We ran r2SCAN meta-GGA on the (112) surface of La3MoN5 (I4/mcm) (ending in half a plane of La4N2 over 2 N) and found that its mean in-plane tensile surface stress is -0.6 N/m.
We ran r2SCAN meta-GGA on the (100) surface of LaPt2Si2 (P4/nmm) (ending in LaPt2Si2 over LaPt2Si2) and found that its mean in-plane tensile surface stress is 2.3 N/m.
When a (001)-oriented CaIn₄Ir surface (Pmma) (top layer Ca, then 2 In) is calculated with r2SCAN meta-GGA, the mean in-plane tensile surface stress is 1.4 N/m.
We ran r2SCAN meta-GGA on the (100) surface of CaCuP2O7 (P21/c) (ending in Ca over O) and found that its mean in-plane tensile surface stress is -0.8 N/m.
When a (111̄)-oriented GaS₂ surface (P1̄) (top layer S, then Ga) is calculated with r²SCAN+rVV10, the mean in-plane tensile surface stress is 0.4 N/m.
When a (112̄0)-oriented Ag₆F₁₂Sb surface (R3̄) (top layer AgF, then AgF and 2 F) is calculated with r2SCAN meta-GGA, the mean in-plane tensile surface stress is 0.1 N/m.
We ran r²SCAN+U on a (001)-oriented Co₂O₁₁Se₂V₂ surface (P2₁/m) (top layer 2 O, then Se) and found that its mean in-plane tensile surface stress is 1.1 N/m.
When a (0001)-oriented NSn₂Ti₆ surface (P3̄m1) (top layer Ti₃Sn, then N) is calculated with r2SCAN meta-GGA, the mean in-plane tensile surface stress is 2.2 N/m.